Computed values

defect chalcopyrite HgGa2S4 (I-4) | DD-RSH-CAM with spin-orbit coupling | computed band gap: 3.15 eV [measured: band gap = 2.84 eV (defect chalcopyrite, 298 K)]
Sc3TeS (P21/m) | r²SCAN | computed band gap: 0.00 eV